| crystal | symmetry | theory | calculated energy gap [eV] |
|---|---|---|---|
| Ca2 Na1 Tl1 | No. 225 | hybrid DFT (HSE06) | 0.00 |
| Ra2BaI6 | P-3m1 | DD-RSH-CAM with spin-orbit coupling | 5.71 |
| TcBr3 | R-3 | r²SCAN+rVV10 | 0.28 |
| Br6 Ge1 Rb2 | No. 225 | DD-r²SCANH with spin-orbit coupling | 2.55 |